crystal; system; theory; remark; etch product desorption energy [eV]
fluorinated monoclinic HfO2(-111), with 18.3 F per nm²; "reaction Hf(tfac)3* + F* → Hf vacancy + HfF(tfac)3(g) (tfac = trifluoroacetylacetonate) at a top Hf atom (originally bonded to 6 F; already out on the surface, 6.3 Å from its lattice site), in a rebuilt form of the surface, 1.31 nm² cell"; ωB97M-V//r2SCAN+rVV10; "not checked against measurements; a state may be metastable; crowded by its periodic images; the surface has many rebuilt forms, and lower ones may exist; the surface is metastable, as it has a lower form"; 3.49